r²SCAN+U gives FeThI4Br2 (C2/m) a magnetization M of 0.00 μ_B/atom.

r²SCAN+rVV10 gives CuFeO$_{5}$P (No. 15) a magnetization M of 0.00 μ_B/atom.

r2SCAN meta-GGA predicts that orthorhombic perovskite sodium iron trifluoride has a magnetization M of 0.00 μ_B/atom.

r2SCAN meta-GGA predicts that Mn2Ir (I41/amd) has a magnetization M of 0.00 μ_B/atom.